DFT results

Calculations on the splitting of Mo(PF3)5* into Mo(PF3)4* and PF3* on the Mo5Si3(110) surface with silicon as the outermost layer with harmonic transition-state theory on optB88-vdW//rev-vdW-DF2 (remark: the same calculation in rev-vdW-DF2 missed its lab check on barriers) yield a log10(k1/s⁻¹), forward step, T = 200 °C of 7.7, a log10(k1/s⁻¹), forward step, T = 300 °C of 8.7, a log10(k1/s⁻¹), forward step, T = 400 °C of 9.3 and a log10 of the backward rate constant in site⁻¹ s⁻¹ at 300 °C and unit coverages of -2.8.